Mg(0001) deposited on ζ-Fe2N-type V₂C(110) | r2SCAN+rVV10 | work of separation: 2.48 J m-2 | work of adhesion (capped at twice the metal surface energy): 1.33 J m-2 | contact angle: 0 degrees | equilibrium interfacial distance d_0: 1.65 angstrom
a-Si₀.₉Ba₀.₁O₁.₉ on an InAlAs₂ substrate | DFT (r2SCAN) (remark: a learned potential made the glass; this method failed its lab check) | dielectric layer mass density: 2.649 g cm⁻³ | insulator's high-frequency relative permittivity ε_∞: 2.272
cubic GaAs(110)/cubic CdTe(110) interface | r2SCAN+rVV10 | work of separation: 0.40 J m-2 | minimum atom–atom distance between film and substrate: 2.54 angstrom | interfacial dipole: 0.18 eV
AlSb₀.₃₁₂₅As₀.₆₈₇₅/GaSb₀.₅As₀.₅, pseudomorphic on InP(001) | HSE06 with spin–orbit coupling | barrier height for electrons going from AlSb0.3125As0.6875 to GaSb0.5As0.5: -0.266 eV | barrier height for holes going from AlSb0.3125As0.6875 to GaSb0.5As0.5: -0.516 eV | theoretical band gap E_g of AlSb0.3125As0.6875: 1.523 eV | theoretical band gap E_g of GaSb0.5As0.5: 0.741 eV
crystalline MoTi/a-ZrO₂, interfacial oxygen 7 nm⁻² | r2SCAN with HSE06 band edges (remark: a learned potential made the glass; doubtful) | Schottky barrier Φ_p: 4.14 eV
Fm-3m Ir(100) on P63mc GaN(11-20) | r2SCAN+rVV10 | minimum atom–atom distance between film and substrate: 2.12 angstrom | interfacial dipole: 0.84 eV
P6422 TaSi2(10-10) on I-42d CuAlS2(101) | r2SCAN+rVV10 with HSE06 band edges (remark: this method failed a lab check: a barrier's change between two metals on one substrate) | Schottky barrier Φ_n: 1.61 eV | Schottky barrier Φ_p: 1.52 eV
amorphous Hf0.8Pr0.2O1.9 on GaN | dielectric-dependent PBE0 (remark: a learned potential made the glass; 4f levels left out) | theoretical band gap of the dielectric: 6.100 eV